{"formula": "CsTe2S6", "sg": "R-3m", "xc": "PBEsol", "theoretical band gap Eg [eV]": 0.00}
{"formula": "NaYGe2O6", "sg": "P4/mmm", "case": "at 8 GPa", "xc": "HSE06@PBE", "theoretical band gap Eg [eV]": 3.23}
{"formula": "Nb2AsP", "sg": "Imm2", "case": "(001) plane strained biaxially by +2%", "xc": "TPSS", "theoretical band gap Eg [eV]": 0.00}
{"formula": "LiPt6Pd", "sg": "P4/mmm", "case": "uniaxially strained by -2% along [001]", "xc": "vdW-DF-cx", "theoretical band gap Eg [eV]": 0.00}
{"formula": "CuPt-ordered InGaAs2", "sg": "R3m", "case": "-1.5% biaxial strain in the (0001) plane", "experiment": "unstrained Ga0.5In0.5As (alloy, F-43m): band gap = 0.75 eV", "xc": "HSE06", "theoretical band gap Eg [eV]": 0.56}
{"formula": "pyrochlore Hg2Ta2O7", "experiment": "band gap = 1.8 eV", "xc": "SCAN", "theoretical band gap Eg [eV]": 0.93}
{"formula": "ScGe2SbTe5", "sg": "P3m1", "case": "uniaxially strained by +0.5% along [11-20]", "xc": "LDA", "theoretical band gap Eg [eV]": 0.40}
{"formula": "matlockite-type BaFCl", "sg": "P4/nmm", "case": "on the lattice of BaFBr", "xc": "PBEsol+D3(BJ)", "theoretical band gap Eg [eV]": 5.31}
{"formula": "AlSb", "sg": "Pmmn", "experiment": "AlSb (phase not stated): band gap = 1.6 eV (indirect, conduction minimum at X)", "xc": "r²SCAN", "theoretical band gap Eg [eV]": 0.00}
{"formula": "TaAlB4", "sg": "Pmmm", "xc": "PBEsol", "theoretical band gap Eg [eV]": 0.00}
{"formula": "HgZnSeTe", "sg": "R3m", "xc": "SCAN", "theoretical band gap Eg [eV]": 0.00}
{"formula": "GeSi2O6", "sg": "C222", "xc": "HSE06", "theoretical band gap Eg [eV]": 6.41}
{"formula": "SnSSe", "case": "sheet, +2% biaxial strain in its plane", "xc": "HSE06@PBE", "theoretical band gap Eg [eV]": 1.62}
{"formula": "Sc3In2N5", "sg": "I4/mmm", "xc": "HSE06+D3(BJ)-ATM", "theoretical band gap Eg [eV]": 1.38}
{"formula": "InAlN2", "sg": "P4/mmm", "experiment": "Al0.5In0.5N (alloy, wurtzite, P63mc): optical gap = 2.56 eV (film, sputtered on sapphire, degenerate n-type 10^20-10^21 cm-3, Burstein-Moss shifted)", "xc": "HSE06@PBE", "theoretical band gap Eg [eV]": 2.37}
{"formula": "willemite-II Si3N4", "sg": "I-43d", "experiment": "Si3N4 (amorphous): band gap = 5.0 eV (stoichiometric)", "xc": "HSE06+D3(BJ)", "theoretical band gap Eg [eV]": 5.52}
{"formula": "β-Sn3N4", "experiment": "Sn3N4 (γ, spinel, Fd-3m): band gap = 1.55 eV", "xc": "r²SCAN", "theoretical band gap Eg [eV]": 0.29}
{"formula": "CuYS2", "sg": "I-42d", "xc": "PBE0", "theoretical band gap Eg [eV]": 3.15}
{"formula": "CaO", "case": "(001) plane strained biaxially by +2%", "experiment": "unstrained CaO (rocksalt, Fm-3m): band gap = 6.9 eV", "xc": "HSE06", "theoretical band gap Eg [eV]": 5.23}
{"formula": "H2PbFe2As2O10", "sg": "C2/m", "xc": "LDA", "theoretical band gap Eg [eV]": 0.00}
{"formula": "LuTaO4", "sg": "P-4m2", "xc": "AM05", "theoretical band gap Eg [eV]": 2.03}
{"formula": "Ba2HfO4", "sg": "I4/mmm", "case": "at 4 GPa", "xc": "HSE06@PBE", "theoretical band gap Eg [eV]": 4.96}
{"formula": "BiSbSeTe2", "sg": "R3m", "xc": "GW (G0W0@PBE)", "remark": "doubtful: the gap is so narrow that the bands may be crossed or inverted", "theoretical band gap Eg [eV]": 0.12}
{"formula": "CdSn5S6", "sg": "Pm", "case": "(010) plane strained biaxially by +0.75%", "xc": "HSEsol", "theoretical band gap Eg [eV]": 0.94}
{"formula": "V2O5", "sg": "C2/m", "experiment": "V2O5 (phase not stated): optical gap = 2.2 eV (undoped)", "xc": "PBE+U", "remark": "doubtful: it relaxed to a cell whose proportions differ from the given one's by over 8%", "theoretical band gap Eg [eV]": 2.09}
{"formula": "Cd6SiGeO2", "sg": "Imm2", "xc": "r²SCAN", "theoretical band gap Eg [eV]": 0.00}
{"formula": "HfWN2", "sg": "P-6m2", "case": "at 4 GPa", "xc": "SCAN", "theoretical band gap Eg [eV]": 0.00}
{"formula": "cristobalite-type BPO4", "case": "(001) plane strained biaxially by +1.5%", "xc": "r2SCAN+D3(BJ)", "theoretical band gap Eg [eV]": 8.29}
{"formula": "La2S3", "sg": "Pnma", "case": "(001) plane strained biaxially by +1.5%", "experiment": "unstrained La2S3 (phase not stated): band gap = 2.7 eV", "xc": "r²SCAN", "theoretical band gap Eg [eV]": 1.22}
{"formula": "Ta2CrN3", "sg": "P-6", "xc": "PBEsol", "theoretical band gap Eg [eV]": 0.00}
{"formula": "AuInCl4", "sg": "C2/m", "xc": "GW (G0W0@PBE)", "theoretical band gap Eg [eV]": 2.42}
{"formula": "WMoN2", "sg": "Pmm2", "case": "uniaxially strained by -0.75% along [100]", "xc": "LAK", "theoretical band gap Eg [eV]": 0.00}